Simulation summary

| formula | space group | method | zz component of the Mn electric-field-gradient tensor in its principal axis system [×10²¹ V/m²] | ηQ(Mn) | absolute value of eQV_zz/h at the manganese nucleus [MHz] | Mn NQR frequency ν_NQR (highest line) [MHz] |
|---|---|---|---|---|---|---|
| ZrWMn | Imma | DFT (r2SCAN) | -2.34 | 0.58 | 18.7 | 5.30 |